Simulation summary

Task: estimate the r2SCAN meta-GGA result for a (101) slab of NbRh (≈11 Å thick, Nb → Zr substitution at the outermost Nb sites).
Answer: work function 4.06 eV

Task: estimate the HSE12s result for an Ag4In(0001) slab in R-3m, no. 166 (d_slab = 11.7 Å).
Answer: work function 4.09 eV

Q: What does DFT (PBEsol) give for BaSrPt2Al3 in Cm, no. 8?
A: The volume is 22.6 Å³ per atom.

Task: estimate the HSE06 hybrid DFT result for Rh substituting for Pd (next to 6 Cu and 8 Pd) in Pd7Cu4Ga in P-3m1 (1 in 21) (remark: doubtful: it includes the strain energy of another functional's geometry).
Answer: substitution energy 1.07 eV

Task: estimate the r²SCAN+D4 result for a 2D sheet of Ga4Se3S in Pmc2_1, no. 26 (layer number N = 1).
Answer: energy of formation -0.67 eV per atom

Q: What does DFT (PBEsol) give for a neutral Br self-interstitial (Br_i) in KAs4O6Br in P6/mmm, no. 191 (36-atom cell, chemical potentials of the pure elements)?
A: The defect formation energy is 1.43 eV.

Q: What does DFT-LDA give for a neutral Sr vacancy in SrMg2Rh2 in P4/mbm (30-atom cell)?
A: The density of states within about 0.4 eV of the Fermi level is 0.763 states/eV per atom.

Q: What does r²SCAN+rVV10+SOC give for a neutral Se antisite on the S site (Se_S) (next to 3 Ta) in HfTaS2Se2 in P3m1, no. 156 (24-atom simulation cell)?
A: The density of states within about 0.4 eV of the Fermi level is 0.333 states/eV per atom.

Q: What does r2SCAN meta-GGA give for a neutral missing Sn atom (v_Sn) (site 3 of 3) in Au4Ga3Sn3 in P3m1, no. 156 (40-atom simulation cell)?
A: The mean outward shift of the defect site's first shell of neighbours is 0.025 Å and the largest shift of a host atom is 0.217 Å.

Task: estimate the DFT (PBEsol) result for Sc4NiPt3Se14 in R-3m.
Answer: volume 21.2 Å³ per atom

Q: What does r2SCAN meta-GGA give for CuAsTe3 in Cmc2_1, no. 36?
A: The volume is 28.4 Å³ per atom.

As measured, undoped Mo3S4 (Mo6PbS8 type, R-3) has a band gap of 0 eV (a metal, no gap).
Q: What does HSE06 hybrid DFT give for a Mn atom occupying a Mo lattice site (Mn_Mo) in Chevrel-phase Mo3S4 (1 out of 12)?
A: The calculated widest gap near the Fermi level is 0.763 eV and the calculated gap between filled and empty levels is 0.000 eV.

Task: estimate the r²SCAN+rVV10 result for Cu substituting for Pb in Pb3Ga3Ge2SbO14 in P321 (1 in 6).
Answer: net spin moment of the cell 1 μB and largest spin moment on one atom 0.675 μB

Q: What does r2SCAN meta-GGA give for a Te atom occupying a Si lattice site (Te_Si) in pyrochlore In2Si2O7 (1 out of 8)?
A: The lattice constant a is 9.594 Å, the mean distance from the doped site to its 6 nearest neighbours is 2.130 Å and the change in volume per atom is 4.776 %.

Task: estimate the r2SCAN meta-GGA result for Cd substituting for In in Ta3In in Pm-3n (1 in 8).
Answer: lattice constant a 5.295 Å, mean distance from the doped site to its 12 nearest neighbours 2.967 Å and change in volume per atom -0.200 %

Q: What does HSE12s+SOC give for a (001) slab of LaIr4Ge6 (thickness: approx. 9 Å, indexing: ordered cell) (remark: doubtful: this k-mesh is coarse for a metal)?
A: The work function is 4.84 eV.